Crystal & Case & Method & Remark & Harmonic O–H bond-stretching wavenumber [cm^-1] & Bond length d(O-H) [Å] & Bader charge on H [e] \\
\hline
H interstitial in amorphous Sn-Zn-O (Sn:Zn = 1:1) & -1 charge, hydroxyl H on an O linked to Zn at 2.02 Å and Sn at 2.12, 2.40 Å, next O at 1.99 Å from H & r2SCAN meta-GGA & a learned potential made the glass; this method's wavenumbers just missed their lab check & 3612 & 0.972 & 0.59 \\
H at an interstitial site in amorphous In-Sn-Zn oxide (In:Sn:Zn = 4:1:1 at. ratio) & -1 charge, hydroxyl H on an O linked to Zn at 2.11 Å and In at 2.24, 2.42 Å, next O at 2.08 Å from H & r2SCAN meta-GGA & a learned potential made the glass; this method's wavenumbers just missed their lab check & 3596 & 0.975 & 0.58 \\
H at an interstitial site in amorphous In-Ga-Sn oxide (In:Ga:Sn = 4:1:1 at. ratio) & q = -1, H attached to an O that binds In at 2.17 Å, 2.21 Å and 2.51 Å, with the second-nearest O 1.81 Å from H & r2SCAN meta-GGA & a learned potential made the glass; this method's wavenumbers just missed their lab check & 3535 & 0.974 & 0.59 \\
H interstitial in amorphous In-Sn-O (In:Sn = 9:1) & defect charge +1, OH group bound through O to two In (2.11, 2.35 Å) and one Sn (2.34 Å), next-nearest O at 1.4 Å from H & r2SCAN meta-GGA & a learned potential made the glass; this method's wavenumbers just missed their lab check & 2121 & 1.048 & 0.62 \\
H interstitial in amorphous In-Ta-O (In:Ta = 5:1) & charge -1, hydroxyl O bonded to In at 2.14 and 2.17 Å, next O at 1.92 Å from H & r2SCAN meta-GGA & a learned potential made the glass; this method's wavenumbers just missed their lab check & 3433 & 0.980 & 0.60 \\
interstitial H in amorphous In-Sn-Zn oxide (In:Sn:Zn = 1:1:1) & charge +1, as a hydroxyl whose O is bonded to Zn at 1.98 Å, In at 2.16 Å, In at 2.21 Å, with the next O 1.46 Å from H & r2SCAN meta-GGA & a learned potential made the glass; this method's wavenumbers just missed their lab check & 2464 & 1.030 & 0.63 \\
H_i in amorphous SnO2 & charge -1, hydroxyl O bonded to Sn at 2.16 and 2.24 Å, next O at 1.89 Å from H & r2SCAN meta-GGA & a learned potential made the glass; this method's wavenumbers just missed their lab check & 3296 & 0.989 & 0.61 \\
interstitial H in amorphous In2O3 (in cells of 150 atoms) & q = -1, H attached to an O that binds In at 2.23 Å, 2.24 Å and 2.25 Å, with the second-nearest O 1.65 Å from H & r2SCAN meta-GGA & a learned potential made the glass; this method's wavenumbers just missed their lab check & 3013 & 0.999 & 0.61 \\
H interstitial in amorphous In-Si-O (In:Si = 14:1) & q = -1, H attached to an O that binds In at 2.20 Å, 2.23 Å and 2.42 Å, with the second-nearest O 2.09 Å from H & r2SCAN meta-GGA & a learned potential made the glass; this method's wavenumbers just missed their lab check & 3780 & 0.963 & 0.56 \\